Calculated properties

We ran r2SCAN meta-GGA on an O atom (bonded to 3 In; 2.70 Å from the defect) at an O vacancy (charge +2; the missing O was bonded to 3 In; nearest metals In at 2.4 Å, In at 2.5 Å, Zn at 2.8 Å, In at 3.2 Å and In at 3.4 Å) in amorphous In-Zn-O with In:Zn = 2:1 (remark: such values missed their lab check; a learned potential made the glass) and found that its quadrupole coupling C_Q of ¹⁷O is 5.49 MHz and its field-gradient asymmetry η is 0.82. We ran r2SCAN meta-GGA on an O atom (bonded to 1 Ga and 3 Zn; 3.12 Å from the defect) at an O vacancy (charge +2; the missing O was bonded to 4 Zn; nearest metals Zn at 2.1 Å, Zn at 2.4 Å, Zn at 2.6 Å, Zn at 3.0 Å and Ga at 3.2 Å) in amorphous Ga-Zn-O with Ga:Zn = 1:5 (remark: such values missed their lab check; a learned potential made the glass; includes a lasting rearrangement of the glass) and found that its quadrupole coupling C_Q of ¹⁷O is -2.22 MHz and its field-gradient asymmetry η is 0.57. When an O atom (bonded to 4 In; 3.80 Å from the defect) at interstitial H (charge -1; as H on metal; nearest metals Zn at 1.7 Å, In at 1.8 Å, Ga at 2.8 Å, In at 3.3 Å and In at 3.4 Å) in amorphous In-Ga-Zn oxide (In:Ga:Zn = 4:1:1) is calculated with r2SCAN meta-GGA (remark: such values missed their lab check; a learned potential made the glass; usually not the lowest form at this charge), the quadrupole coupling C_Q of ¹⁷O is -2.08 MHz and the field-gradient asymmetry η is 0.76. When an O atom (bonded to 2 In and 2 Zn; 3.76 Å from the defect) at an O vacancy (charge 0; the missing O was bonded to 5 Zn; nearest metals Zn at 1.7 Å, Zn at 1.8 Å, Zn at 2.0 Å, Zn at 2.1 Å and Zn at 2.5 Å) in amorphous In-Zn-O with In:Zn = 1:2 is calculated with HSE06 on r2SCAN geometries (remark: such values missed their lab check; a learned potential made the glass; it may ionize in a larger cell), the quadrupole coupling C_Q of ¹⁷O is 2.27 MHz. We ran HSE06 on r2SCAN geometries on an O atom (bonded to 3 Ga; 3.03 Å from the defect) at an O vacancy holding one H (charge +1; as H on metal; the missing O was bonded to 3 Ga; nearest metals Ga at 1.9 Å, Ga at 2.2 Å, Ga at 2.5 Å, Ga at 3.4 Å and Ga at 3.4 Å) in amorphous In-Ga-O with In:Ga = 1:5 (remark: such values missed their lab check; a learned potential made the glass; includes a lasting rearrangement of the glass) and found that its quadrupole coupling C_Q of ¹⁷O is 5.01 MHz. When an O atom (bonded to 1 In and 2 Ga; 3.66 Å from the defect) at an O vacancy (charge 0; the missing O was bonded to 4 In; nearest metals In at 1.8 Å, In at 2.0 Å, In at 2.4 Å, In at 2.6 Å and In at 3.3 Å) in amorphous In-Ga-O with In:Ga = 3:1 is calculated with r2SCAN meta-GGA (remark: such values missed their lab check; a learned potential made the glass; it may ionize in a larger cell), the quadrupole coupling C_Q of ¹⁷O is 2.90 MHz and the field-gradient asymmetry η is 0.34. We ran HSE06 on r2SCAN geometries on an O atom (bonded to 2 In and 2 Zn; 2.75 Å from the defect) at an O vacancy (charge +2; the missing O was bonded to 4 In; nearest metals In at 2.3 Å, In at 2.4 Å, In at 2.4 Å, Zn at 2.8 Å and In at 3.3 Å) in amorphous indium gallium zinc oxide with an atomic ratio of In:Ga:Zn = 1:1:2 (remark: such values missed their lab check; a learned potential made the glass; includes a lasting rearrangement of the glass) and found that its quadrupole coupling C_Q of ¹⁷O is 2.90 MHz. We ran r2SCAN meta-GGA on an O atom (bonded to 3 In and 1 Zn; 3.03 Å from the defect) at an O vacancy holding one H (charge +1; as H on metal; the missing O was bonded to 2 In and 2 Zn; nearest metals Zn at 1.9 Å, In at 2.2 Å, In at 2.3 Å, Zn at 2.7 Å and In at 3.8 Å) in amorphous In-Zn-O with In:Zn = 5:1 (remark: such values missed their lab check; a learned potential made the glass) and found that its quadrupole coupling C_Q of ¹⁷O is -1.90 MHz and its field-gradient asymmetry η is 0.65. When an O atom (bonded to 2 In and 2 Zn at 1.98 to 2.22 Å) in amorphous indium gallium zinc oxide with an atomic ratio of In:Ga:Zn = 2:1:3 (undefected host, quenched structure no. 7) is calculated with r2SCAN with semicore states (remark: such values missed their lab check; a learned potential made the glass), the quadrupole coupling C_Q of ¹⁷O is -2.84 MHz. When an O atom (bonded to 3 In and 1 Zn; 3.36 Å from the defect) at an O vacancy with one H 2.3 Å away (charge -1; as H on metal; the missing O was bonded to 1 In and 3 Zn; the metals nearest to the vacant site are In at 1.5 Å, Zn at 1.7 Å, Zn at 1.9 Å, Zn at 2.4 Å and Zn at 3.4 Å) in amorphous In-Zn oxide (In:Zn = 1:1) is calculated with r2SCAN meta-GGA (remark: such values missed their lab check; a learned potential made the glass; it may ionize in a larger cell; metals trap two of the electrons, and in HSE06 such forms are almost never as stable as charge +1), the quadrupole coupling C_Q of ¹⁷O is -1.60 MHz and the field-gradient asymmetry η is 0.33. We ran HSE06 on r2SCAN geometries on an O atom (bonded to 3 In and 1 Ga; 3.03 Å from the defect) at an O vacancy (charge 0; the missing O was bonded to 3 In and 1 Ga; nearest metals In at 1.9 Å, In at 2.1 Å, In at 2.4 Å, Ga at 2.4 Å and Ga at 3.7 Å) in amorphous In-Ga-Zn oxide (In:Ga:Zn = 3:2:1) (remark: such values missed their lab check; a learned potential made the glass; it may ionize in a larger cell) and found that its quadrupole coupling C_Q of ¹⁷O is -2.01 MHz. We ran r2SCAN meta-GGA on an O atom (bonded to 3 In and 1 Zn; 3.26 Å from the defect) at interstitial H (charge -1; as a hydroxyl; nearest metals Zn at 2.4 Å, Zn at 2.4 Å, Zn at 2.4 Å, Ga at 2.6 Å and In at 2.7 Å) in amorphous indium gallium zinc oxide with an atomic ratio of In:Ga:Zn = 5:1:6 (remark: such values missed their lab check; a learned potential made the glass; it may ionize in a larger cell; metals trap two of the electrons, and in HSE06 such forms are almost never as stable as charge +1; includes a lasting rearrangement of the glass) and found that its quadrupole coupling C_Q of ¹⁷O is 3.10 MHz and its field-gradient asymmetry η is 0.26.